AlKO2 [Pbca, No. 61] (ion: K, by: vacancy, directions: 1) was studied in a learned potential (on structures that it relaxed and DFT didn't), where its migration barrier for K by vacancies along the easiest path, by a learned potential equals 0.11 eV.
Within DD-r²SCANH with spin-orbit coupling, BiLi3O4 [P4_2/mnm, No. 136] is found to have an excess of the least direct gap over the band gap by DD-r2SCANH of 0.30 eV.
CaGeTe2 [Pm, No. 6] was studied in HSE06 hybrid DFT, where its calculated least direct gap equals 1.38 eV.
Within HSE06 hybrid DFT, TlLiCs2F6 [R-3m, No. 166] is found to have a calculated band gap of 5.46 eV.